compound & system & method & remark & result \\
\hline
amorphous InZnO_x (In/Zn = 1/2) & Zn atom (bonded to 4 O; 3.82 Å from the defect) at an O vacancy with one H 2.6 Å away (charge -1; as H on metal; the missing O was bonded to 2 In and 1 Zn; the metals nearest to the vacant site are Zn at 1.7 Å, In at 1.7 Å, In at 1.9 Å, In at 3.2 Å and Zn at 3.7 Å) & r²SCAN & such values missed their lab check; a learned potential made the glass; metals trap two of the electrons, and in HSE06 such forms are almost never as stable as charge +1 & quadrupole coupling C_Q of ⁶⁷Zn -20.3 MHz; field-gradient asymmetry η 0.57 \\
amorphous GaZnO_x (Ga/Zn = 1/1) & Zn atom (neighbours O at 1.97, 2.05, 2.17 and 2.49 Å; H at 1.63 Å; nearest metal Ga at 2.90 Å; 1.63 Å from the defect) at an O vacancy with one H 2.5 Å away (charge -1; as H on metal; the missing O was bonded to 1 Ga and 2 Zn; the metals nearest to the vacant site are Ga at 1.6 Å, Zn at 1.7 Å, Zn at 2.2 Å, Ga at 2.9 Å and Ga at 3.3 Å) & r²SCAN & such values missed their lab check; a learned potential made the glass; metals trap two of the electrons & quadrupole coupling C_Q of ⁶⁷Zn -25.7 MHz; field-gradient asymmetry η 0.64 \\
amorphous GaZnO_x (Ga/Zn = 1/5) & Zn atom (with a share of the trapped electrons; neighbours O at 1.92 and 2.05 Å; nearest metal Zn at 2.41 Å; 1.84 Å from the defect) at an O vacancy holding one H (charge -1; as H on metal; the missing O was bonded to 4 Zn; nearest metals Zn at 1.6 Å, Zn at 1.8 Å, Zn at 1.8 Å, Zn at 2.5 Å and Zn at 3.4 Å) & LAK on r²SCAN geometries & such values missed their lab check; a learned potential made the glass; metals trap two of the electrons, and in HSE06 such forms are almost never as stable as charge +1 & quadrupole coupling C_Q of ⁶⁷Zn 40.5 MHz; field-gradient asymmetry η 0.61 \\
amorphous In-Ga-Zn oxide (In:Ga:Zn = 1:1:2) & Zn atom (bonded to 4 O; to 5 O without the defect; 2.61 Å from the defect) at interstitial H (charge -1; as a hydroxyl; nearest metals Zn at 2.5 Å, Zn at 2.6 Å, Zn at 2.6 Å, Zn at 2.6 Å and In at 2.7 Å) & LAK on r²SCAN geometries & such values missed their lab check; a learned potential made the glass; it may ionize in a larger cell; metals trap two of the electrons, and in HSE06 such forms are almost never as stable as charge +1; includes a lasting rearrangement of the glass; the sign means little, as η is near 1 & quadrupole coupling C_Q of ⁶⁷Zn 22.9 MHz \\
amorphous GaZnO_x (Ga/Zn = 1/2) & Zn atom (bonded to 4 O at 1.97 to 2.14 Å), defect-free quenched configuration #6 & HSE06 on r²SCAN geometries & such values missed their lab check; a learned potential made the glass & quadrupole coupling C_Q of ⁶⁷Zn 24.2 MHz \\
amorphous In-Zn oxide (In:Zn = 1:5) & Zn atom (bonded to 4 O at 1.94 to 2.04 Å), defect-free, quenched sample 6 & HSE06 on r²SCAN geometries & such values missed their lab check; a learned potential made the glass & quadrupole coupling C_Q of ⁶⁷Zn 12.8 MHz \\
amorphous multicomponent oxide with In, Ga and Zn cations in a mole ratio of 1:1:4 & Zn atom (bonded to 5 O; 3.60 Å from the defect) at interstitial H (charge -1; as H on metal; nearest metals Zn at 1.6 Å, Ga at 2.2 Å, Ga at 2.6 Å, Ga at 3.0 Å and Zn at 3.1 Å) & r²SCAN & such values missed their lab check; a learned potential made the glass; usually not the lowest form at this charge; includes a lasting rearrangement of the glass & quadrupole coupling C_Q of ⁶⁷Zn 17.7 MHz; field-gradient asymmetry η 0.56 \\
amorphous InZnO_x (In/Zn = 1/3) & Zn atom (bonded to 4 O; 3.43 Å from the defect) at an O vacancy holding one H (charge -1; as H on metal; the missing O was bonded to 2 In and 2 Zn; nearest metals Zn at 1.9 Å, In at 1.9 Å, Zn at 2.1 Å, In at 2.4 Å and Zn at 2.7 Å) & LAK on r²SCAN geometries & such values missed their lab check; a learned potential made the glass; it may ionize in a larger cell; metals trap two of the electrons, and in HSE06 such forms are almost never as stable as charge +1 & quadrupole coupling C_Q of ⁶⁷Zn -32.1 MHz \\
amorphous GaZnO_x (Ga/Zn = 2/1) & Zn atom (bonded to 4 O at 1.97 to 2.02 Å), defect-free quenched configuration #6 & HSE06 on r²SCAN geometries & such values missed their lab check; a learned potential made the glass; the sign means little, as η is near 1 & quadrupole coupling C_Q of ⁶⁷Zn -5.9 MHz \\
amorphous multicomponent oxide with In, Ga and Zn cations in a mole ratio of 1:3:6 & Zn atom (bonded to 5 O; 3.57 Å from the defect) at an O vacancy with one H 3.7 Å away (charge -1; as H on metal; the missing O was bonded to 1 Ga and 3 Zn; the metals nearest to the vacant site are Ga at 1.3 Å, Ga at 1.7 Å, Zn at 2.3 Å, Zn at 3.3 Å and Zn at 3.4 Å) & HSE06 on r²SCAN geometries & such values missed their lab check; a learned potential made the glass; metals trap two of the electrons, and in HSE06 such forms are almost never as stable as charge +1 & quadrupole coupling C_Q of ⁶⁷Zn -26.2 MHz \\
amorphous multicomponent oxide with In, Ga and Zn cations in a mole ratio of 1:3:2 & Zn atom (neighbours O at 1.90, 1.95, 2.00 and 2.03 Å; nearest metal Zn at 2.88 Å; 3.94 Å from the defect) at interstitial H (charge +1; as a hydroxyl; nearest metals Zn at 2.3 Å, Ga at 2.3 Å, Zn at 2.8 Å, Ga at 2.9 Å and Ga at 3.0 Å) & r²SCAN & such values missed their lab check; a learned potential made the glass; includes a lasting rearrangement of the glass & quadrupole coupling C_Q of ⁶⁷Zn -24.1 MHz; field-gradient asymmetry η 0.18 \\
amorphous In-Ga-Zn oxide (In:Ga:Zn = 1:2:1) & Zn atom (bonded to 5 O at 1.97 to 2.19 Å), defect-free, quenched sample 5 & r²SCAN & such values missed their lab check; a learned potential made the glass & quadrupole coupling C_Q of ⁶⁷Zn 14.0 MHz; field-gradient asymmetry η 0.88 \\